Calculated properties

Calculations on N on O's site next to N on O's site in cubic Y2O3 (Ia-3) (charge +1, C2 symmetry, atom: one of the defect's two N, with 1 N and 3 Y as neighbours) with DFT (r2SCAN) yield a single-atom (Einstein) wavenumber (stiffest axis, with all other atoms held) of 783 cm-1, a single-atom (Einstein) wavenumber (middle axis, with all other atoms held) of 413 cm-1 and a single-atom (Einstein) wavenumber (softest axis, with all other atoms held) of 274 cm-1. With RPBE at r2SCAN's lattice, we obtain for Al on Sc's site next to Al on Sc's site in cubic Sc2O3 (Ia-3) (charge +1, C1 symmetry, atom: the defect's Al with the shorter distance to its nearest O, with 5 O as neighbours) a single-atom (Einstein) wavenumber (stiffest axis, with all other atoms held) of 384 cm-1. Calculations on a silicon–vacancy defect pair (Si_Hf–Vac_O) in HZO (Pc) (polar orthorhombic phase, Hf and Zr in alternate (001) planes, charge -2, at a 3-fold site of O, C1 symmetry, atom: the defect's Si, with 2 O, 1 Zr and 1 Hf as neighbours) with PBEsol at r2SCAN's lattice yield a single-atom (Einstein) wavenumber (stiffest axis, with all other atoms held) of 450 cm-1. Calculations on interstitial phosphorus (P_i) in zinc blende indium phosphide (F-43m) (charge +1, Cs symmetry, atom: the defect's P, with 2 P and 1 In as neighbours) with DFT (r2SCAN) yield a single-atom (Einstein) wavenumber (stiffest axis, with all other atoms held) of 333 cm-1, a single-atom (Einstein) wavenumber (middle axis, with all other atoms held) of 320 cm-1 and a single-atom (Einstein) wavenumber (softest axis, with all other atoms held) of 259 cm-1. With DFT (r2SCAN), we obtain for Cl on C's site next to Ga on Si's site in 4H-SiC (P63mc) (4H polytype, charge 0, Cs symmetry, atom: the defect's Cl, with 3 Si and 1 Ga as neighbours) a single-atom (Einstein) wavenumber (stiffest axis, with all other atoms held) of 314 cm-1, a single-atom (Einstein) wavenumber (middle axis, with all other atoms held) of 304 cm-1, a single-atom (Einstein) wavenumber (softest axis, with all other atoms held) of 265 cm-1 and a single-atom (Einstein) wavenumber (stiffest axis, with all other atoms held, 96-site cell, one k-point) of 311 cm-1. Calculations on interstitial aluminum (Al_i) in sapphire (alumina) (charge +1, C3 symmetry, atom: the defect's Al, with 6 O and 2 Al as neighbours) with HSE06 at r2SCAN's lattice yield a single-atom (Einstein) wavenumber (stiffest axis, with all other atoms held) of 598 cm-1. Calculations on a fluorine–indium defect pair (F_N–In_Ga) in wurtzite gallium nitride (charge +2, Cs symmetry, atom: the defect's F, with 3 Ga and 1 In as neighbours) with DFT (r2SCAN) yield a single-atom (Einstein) wavenumber (stiffest axis, with all other atoms held) of 298 cm-1, a single-atom (Einstein) wavenumber (middle axis, with all other atoms held) of 237 cm-1, a single-atom (Einstein) wavenumber (softest axis, with all other atoms held) of 227 cm-1 and a single-atom (Einstein) wavenumber (stiffest axis, with all other atoms held, 72-site cell, one k-point) of 300 cm-1. With PBEsol at r2SCAN's lattice, we obtain for sulfur substituting for silicon (S_Si) in zinc blende GeSi (an ordered alloy, charge +1, Td symmetry, atom: the defect's S, with 4 Ge as neighbours) (remark: the cell may be too small) a single-atom (Einstein) wavenumber (stiffest axis, with all other atoms held, 64-site cell, one k-point) of 212 cm-1. With RPBE at r2SCAN's lattice, we obtain for a fluorine–vacancy defect pair (F_O–Vac_Si) in sinoite (disilicon dinitride oxide) (charge -1, C1 symmetry, atom: the defect's F, with 1 Si as neighbours) a single-atom (Einstein) wavenumber (stiffest axis, with all other atoms held) of 678 cm-1. With DFT (r2SCAN), we obtain for Al on Ge's site next to As on Ge's site in diamond-cubic Ge (Fd-3m) (at the measured lattice, charge 0, C3v symmetry, atom: the defect's Al, with 3 Ge and 1 As as neighbours) a single-atom (Einstein) wavenumber (stiffest axis, with all other atoms held) of 341 cm-1, a single-atom (Einstein) wavenumber (middle axis, with all other atoms held) of 340 cm-1 and a single-atom (Einstein) wavenumber (softest axis, with all other atoms held) of 309 cm-1. With DFT (r2SCAN), we obtain for a carbon–lanthanum defect pair (C_O–La_Zr) in monoclinic zirconia (P2_1/c) (charge 0, at a 4-fold site of O, C1 symmetry, atom: the defect's C, with 1 O, 3 Zr and 1 La as neighbours) a single-atom (Einstein) wavenumber (stiffest axis, with all other atoms held) of 826 cm-1, a single-atom (Einstein) wavenumber (middle axis, with all other atoms held) of 766 cm-1 and a single-atom (Einstein) wavenumber (softest axis, with all other atoms held) of 430 cm-1. Calculations on sulfur substituting for oxygen (S_O) in monoclinic IGZO (P2/m) (Ga and Zn ordered in rows, charge 0, Cs symmetry, atom: the defect's S, with 1 Ga and 3 In as neighbours) with PBEsol at r2SCAN's lattice (remark: the structure may be metastable in r2SCAN) yield a single-atom (Einstein) wavenumber (stiffest axis, with all other atoms held) of 434 cm-1. With HSE06 at r2SCAN's lattice, we obtain for a sulfur–sulfur defect pair (S_C–S_C) in cubic carbon (Fd-3m) (charge -1, Cs symmetry, atom: the defect's S, with 6 C and 1 S as neighbours) a single-atom (Einstein) wavenumber (stiffest axis, with all other atoms held) of 790 cm-1. With PBEsol at r2SCAN's lattice, we obtain for a boron–fluorine defect pair (B_Be–F_O) in bromellite (beryllium oxide) (charge +1, Cs symmetry, atom: the defect's B, with 3 O as neighbours) a single-atom (Einstein) wavenumber (stiffest axis, with all other atoms held) of 792 cm-1. Calculations on Si on Al's site next to Y on Al's site in wurtzite AlN (P63mc) (charge -1, C1 symmetry, atom: the defect's Si, with 4 N and 1 Al as neighbours) with HSE06 at r2SCAN's lattice yield a single-atom (Einstein) wavenumber (stiffest axis, with all other atoms held) of 530 cm-1. With DFT (r2SCAN), we obtain for a carbon–hydrogen defect pair (C_N–H_i) in cubic boron nitride (F-43m) (charge 0, Cs symmetry, atom: the defect's H, with 1 C and 2 B as neighbours) a single-atom (Einstein) wavenumber (stiffest axis, with all other atoms held) of 3117 cm-1, a single-atom (Einstein) wavenumber (middle axis, with all other atoms held) of 1620 cm-1 and a single-atom (Einstein) wavenumber (softest axis, with all other atoms held) of 464 cm-1. Calculations on C on S's site next to Se on S's site in 2H-MoS2 (P63/mmc) (2H polytype, at the measured lattice, charge 0, C3v symmetry, atom: the defect's C, with 3 Mo as neighbours) with DFT (r2SCAN) yield a single-atom (Einstein) wavenumber (stiffest axis, with all other atoms held) of 611 cm-1, a single-atom (Einstein) wavenumber (middle axis, with all other atoms held) of 604 cm-1 and a single-atom (Einstein) wavenumber (softest axis, with all other atoms held) of 553 cm-1. Calculations on a niobium–hydrogen defect pair (Nb_W–H_i) in 2H-tungsten diselenide (P6_3/mmc) (2H polytype, at the measured lattice, charge 0, C2v symmetry, atom: the defect's H, with 2 W and 1 Nb as neighbours) with DFT (r2SCAN) yield a single-atom (Einstein) wavenumber (stiffest axis, with all other atoms held) of 1399 cm-1, a single-atom (Einstein) wavenumber (middle axis, with all other atoms held) of 1356 cm-1 and a single-atom (Einstein) wavenumber (softest axis, with all other atoms held) of 800 cm-1. Calculations on a sulfur–tin defect pair (S_As–Sn_Ga) in zinc blende gallium arsenide (charge 0, C3v symmetry, atom: the defect's S, with 3 Ga as neighbours) with DFT (r2SCAN) (remark: the structure may be metastable in r2SCAN) yield a single-atom (Einstein) wavenumber (stiffest axis, with all other atoms held) of 288 cm-1, a single-atom (Einstein) wavenumber (middle axis, with all other atoms held) of 288 cm-1 and a single-atom (Einstein) wavenumber (softest axis, with all other atoms held) of 160 cm-1. With DFT (r2SCAN), we obtain for a carbon–fluorine defect pair (C_O–F_O) in bixbyite indium oxide (charge +1, C1 symmetry, atom: the defect's F, with 4 In as neighbours) a single-atom (Einstein) wavenumber (stiffest axis, with all other atoms held) of 399 cm-1, a single-atom (Einstein) wavenumber (middle axis, with all other atoms held) of 226 cm-1 and a single-atom (Einstein) wavenumber (softest axis, with all other atoms held) of 207 cm-1. With DFT (r2SCAN), we obtain for a boron–phosphorus defect pair (B_Si–P_Si) in tetragonal hafnium silicate (I4_1/amd) (charge 0, Cs symmetry, atom: the defect's P, with 4 O as neighbours) a single-atom (Einstein) wavenumber (stiffest axis, with all other atoms held) of 811 cm-1, a single-atom (Einstein) wavenumber (middle axis, with all other atoms held) of 707 cm-1 and a single-atom (Einstein) wavenumber (softest axis, with all other atoms held) of 706 cm-1. Calculations on a nitrogen–hydrogen defect pair (N_O–H_i) in hexagonal germanium dioxide (charge +1, C1 symmetry, atom: the defect's H, with 1 N as neighbours) with DFT (r2SCAN) yield a single-atom (Einstein) wavenumber (stiffest axis, with all other atoms held) of 3140 cm-1, a single-atom (Einstein) wavenumber (middle axis, with all other atoms held) of 1093 cm-1 and a single-atom (Einstein) wavenumber (softest axis, with all other atoms held) of 524 cm-1. Calculations on an aluminum–hydrogen defect pair (Al_Zn–H_i) in zinc blende ZnS (charge 0, C3v symmetry, atom: the defect's H, with 1 Al as neighbours) with DFT (r2SCAN) yield a single-atom (Einstein) wavenumber (stiffest axis, with all other atoms held) of 1643 cm-1, a single-atom (Einstein) wavenumber (middle axis, with all other atoms held) of 894 cm-1 and a single-atom (Einstein) wavenumber (softest axis, with all other atoms held) of 892 cm-1.